DFT results

Substitutional Ge on the Al site in Ag2 Al1 Te4 Zn1 in I4̄ (sublattice concentration 1/4) was studied in r²SCAN+SOC (remark: doubtful: it includes the strain energy of another functional's geometry), where its substitution energy equals 0.89 eV.

Within BEEF-vdW, the (112̄0) surface of Ba1 Ga4 Ir2 Pd1 in R3̄m (6.4 Å thick film) (remark: doubtful: it includes the strain energy of another functional's geometry) is found to have a surface energy of 0.96 J/m².

Within r²SCAN+D3(BJ)-ATM, m-lanthanum vanadate is found to have an energy of formation of -3.29 eV per atom.

Within GGA-PBEsol, As3 Ga1 In3 N1 in Cm (remark: without LO-TO splitting) is found to have a top optical phonon of 507 cm⁻¹.

ordered Zn₀.₃₇₅Cd₀.₆₂₅S in Cm was studied in GGA-PBEsol, where its density equals 4.665 g/cm³, its mean distance to the nearest neighbour equals 2.400 Å, its lattice constant a equals 27.06 Å, its lattice constant b equals 3.975 Å, its lattice constant c equals 6.941 Å and its β of the conventional cell equals 104.6 °.

Within rev-vdW-DF2, the (110) surface of Ag3 In2 Sn2 in C2/m (9.0 Å thick film) is found to have a calculated band gap of 0.00 eV.

Ag7 In2 Sn1 in Cm was studied in r²SCAN, where its bulk modulus equals 85 GPa.

Substitutional N on the O site (6-fold site) in Na6 O9 S2 in I4/mmm (sublattice concentration 1/18) was studied in r²SCAN, where its net spin moment of the cell equals 1 μB and its largest spin moment on one atom equals 0.615 μB.